DFT results

rutile GeO2, interstitial Pt diffusion, path: the lowest for long-range travel along one line, charge +2 | PBEsol (remark: not checked against measurements) | ΔP_min, lowest principal value of the transition-state elastic dipole tensor less the orientational average of the ground-state one (P > 0 for expansion): -25.1 eV | middle principal value of the elastic dipole difference between the transition state and the orientational average of the ground state, positive for expansion: 4.0 eV | largest eigenvalue of ΔP_ij = P_ij(saddle) − ⟨P_ij(ground state)⟩ averaged over orientations (positive for lattice expansion): 4.0 eV
GaSb, interstitial Cu diffusion, path: the lowest for long-range travel, charge +1 | r²SCAN (remark: a rival form or path lies close; not checked against measurements) | ΔP_min, lowest principal value of the transition-state elastic dipole tensor less the orientational average of the ground-state one (P > 0 for expansion): -1.6 eV | middle principal value of the elastic dipole difference between the transition state and the orientational average of the ground state, positive for expansion: -1.4 eV | largest eigenvalue of ΔP_ij = P_ij(saddle) − ⟨P_ij(ground state)⟩ averaged over orientations (positive for lattice expansion): -1.1 eV
zinc-blende InP (space group F-43m), Zr migration by the vacancy mechanism, path: the lowest for long-range travel, on In's site, paired with a vacancy of In, charge -2 | HSE06 (remark: the same calculation in r2SCAN missed its lab check) | ΔP_min, lowest principal value of the transition-state elastic dipole tensor less the orientational average of the ground-state one (P > 0 for expansion): -3.9 eV | middle principal value of the elastic dipole difference between the transition state and the orientational average of the ground state, positive for expansion: 0.4 eV | largest eigenvalue of ΔP_ij = P_ij(saddle) − ⟨P_ij(ground state)⟩ averaged over orientations (positive for lattice expansion): 4.0 eV
fluorite CaF2, interstitial Br diffusion, path: the lowest for long-range travel within one plane, charge -1 | DD-r2SCAN (remark: not checked against measurements) | ΔP_min, lowest principal value of the transition-state elastic dipole tensor less the orientational average of the ground-state one (P > 0 for expansion): -8.1 eV | middle principal value of the elastic dipole difference between the transition state and the orientational average of the ground state, positive for expansion: -7.7 eV | largest eigenvalue of ΔP_ij = P_ij(saddle) − ⟨P_ij(ground state)⟩ averaged over orientations (positive for lattice expansion): 4.3 eV